{"compound": "Pb5S2Se2Te", "space_group": "I-4m2, No. 119", "method": "SevenNet-l3i5 (machine-learned potential)", "frequency of the lowest Γ-point optical mode (negative values denote imaginary frequencies) [cm-1]": -28.55}
{"compound": "VCrN2", "space_group": "P6_3/mmc, No. 194", "method": "DFT (PBE)", "remark": "doubtful", "frequency of the lowest Γ-point optical mode (negative values denote imaginary frequencies) [cm-1]": 188.6}
{"compound": "LiPdIn2", "space_group": "Fm-3m, No. 225", "method": "PET-MAD-S 1.6 (machine-learned potential)", "frequency of the lowest Γ-point optical mode (negative values denote imaginary frequencies) [cm-1]": 114.9}
{"compound": "BaGa2B2", "space_group": "I4/mmm, No. 139", "method": "PET-OMat-S (machine-learned potential)", "frequency of the lowest Γ-point optical mode (negative values denote imaginary frequencies) [cm-1]": 92.06}